Within optB88-vdW on rev-vdW-DF2 geometries, an ordered monolayer of the phosphonic acid C11H23O3P (R-PO(OH)2 → RPO3H* + H*, R = undec-10-enyl, H* on a surface anion) on pristine (101) face of TiO2 in the anatase structure (remark: not checked against measurements; a small difference, which magnifies errors; at one density or more, protons moved, so the layer isn't quite the equation's product) is found to have a differential reaction energy per molecule from 3.45 to 5.17 molecules/nm² (negative = favorable) of -2.6 eV.
Within BEEF-vdW on rev-vdW-DF2 geometries, an ordered monolayer of the sulfonic acid C12H26O3S (R-SO3H → RSO3* + H*, R = dodecyl, H* on a surface anion) on bare rutile SnO2(110) (remark: not checked against measurements; sensitive to the slab's thickness; a small difference, which magnifies errors; at one density or more, not every molecule is bonded to the surface) is found to have a differential reaction energy per molecule from 3.11 to 4.66 molecules/nm² (negative = favorable) of -1.1 eV.